Computed values

## gas-phase reaction AlH2(CH3) → AlH + CH4
ωB97M-V//PBE0-D3(BJ) results
remark: this method missed its lab check on main-group barriers
activation enthalpy of an individual reaction step at 298 K: 312.1 kJ/mol

## gas-phase reaction RhCl3 + SiH4 → RhHCl2 + SiH3Cl
ωB97M-V//PBE0-D3(BJ) results
remark: not checked against measurements; a ground state's spin is unsure; the reactants first form a complex; the products need a change of spin; a lower saddle may have been missed; oxidative addition wasn't searched
one-step activation enthalpy at 298 K relative to the separated reactants: -50.6 kJ/mol
activation Gibbs energy ΔG‡ at 298 K and 1 bar for a single step, with separated reactants as the zero of energy: -4 kJ/mol
activation Gibbs energy ΔG‡ at 500 K and 1 bar for a single step, with separated reactants as the zero of energy: 27 kJ/mol
activation Gibbs energy ΔG‡ at 700 K and 1 bar for a single step, with separated reactants as the zero of energy: 57 kJ/mol